DFT results

## COSc2 in R-3m
r2SCAN results
pressure dependence ∂ν_i/∂P of the highest-frequency vibration: 3.6 cm-1/GPa
Grüneisen constant of the highest-frequency vibration: 0.95
lowest Grüneisen parameter among modes from 50 cm-1 upward: 0.81
bulk modulus (K): 173 GPa

## La2O2Sn in I4/mmm
r2SCAN results
pressure dependence ∂ν_i/∂P of the highest-frequency vibration: 7.1 cm-1/GPa
Grüneisen constant of the highest-frequency vibration: 0.90
lowest Grüneisen parameter among modes from 50 cm-1 upward: 0.59
bulk modulus (K): 57 GPa

## CaFe2O4-type strontium indate
r2SCAN results
pressure dependence ∂ν_i/∂P of the highest-frequency vibration: 5.4 cm-1/GPa
Grüneisen constant of the highest-frequency vibration: 1.31
lowest Grüneisen parameter among modes from 50 cm-1 upward: 0.1
bulk modulus (K): 146 GPa

## beta-strontium hafnium sulfide
r2SCAN results
pressure dependence ∂ν_i/∂P of the highest-frequency vibration: 5.7 cm-1/GPa
Grüneisen constant of the highest-frequency vibration: 1.05
lowest Grüneisen parameter among modes from 50 cm-1 upward: 0.7
bulk modulus (K): 78 GPa

## B2Fe5P in I4/mcm
r2SCAN results
pressure dependence ∂ν_i/∂P of the highest-frequency vibration: 1.9 cm-1/GPa
Grüneisen constant of the highest-frequency vibration: 0.57
lowest Grüneisen parameter among modes from 50 cm-1 upward: 0.48
bulk modulus (K): 205 GPa

## YRu2Ge2 in I4/mmm
r2SCAN results
pressure dependence ∂ν_i/∂P of the highest-frequency vibration: 2.7 cm-1/GPa
Grüneisen constant of the highest-frequency vibration: 1.36
lowest Grüneisen parameter among modes from 50 cm-1 upward: 0.5
bulk modulus (K): 146 GPa

## Sn3Zr5 in P63/mcm
r2SCAN results
pressure dependence ∂ν_i/∂P of the highest-frequency vibration: 3.9 cm-1/GPa
Grüneisen constant of the highest-frequency vibration: 1.57
lowest Grüneisen parameter among modes from 50 cm-1 upward: 0.8
bulk modulus (K): 110 GPa

## Ga3Ti2 in P4/m
r2SCAN results
pressure dependence ∂ν_i/∂P of the highest-frequency vibration: 3.9 cm-1/GPa
Grüneisen constant of the highest-frequency vibration: 1.62
lowest Grüneisen parameter among modes from 50 cm-1 upward: 1.2
bulk modulus (K): 119 GPa

## β-gallium(II) sulfide in P63/mmc
r2SCAN+rVV10 results
pressure dependence ∂ν_i/∂P of the highest-frequency vibration: 5.1 cm-1/GPa
Grüneisen constant of the highest-frequency vibration: 0.41
lowest Grüneisen parameter among modes from 50 cm-1 upward: -0.2
bulk modulus (K): 30 GPa
expt.: bulk modulus = 37 GPa

## Cr3Mg2MnS8 in R-3m
r2SCAN results
remark: In frozen waves, with the same functional and other k-points, the mode nearest to the one at 107 cm⁻¹ lies at 118, so that frequency is doubtful
pressure dependence ∂ν_i/∂P of the highest-frequency vibration: 8.1 cm-1/GPa
Grüneisen constant of the highest-frequency vibration: 1.81
lowest Grüneisen parameter among modes from 50 cm-1 upward: -0.5
bulk modulus (K): 85 GPa

## triclinic CuWO4 in P-1
r2SCAN results
pressure dependence ∂ν_i/∂P of the highest-frequency vibration: 1.6 cm-1/GPa
Grüneisen constant of the highest-frequency vibration: 0.15
bulk modulus (K): 87 GPa
expt.: bulk modulus = 139 GPa

## tetragonal AGS
r2SCAN results
pressure dependence ∂ν_i/∂P of the highest-frequency vibration: 7.9 cm-1/GPa
Grüneisen constant of the highest-frequency vibration: 1.51
lowest Grüneisen parameter among modes from 50 cm-1 upward: 0.47
bulk modulus (K): 68 GPa
expt.: bulk modulus = 60 GPa (chalcopyrite)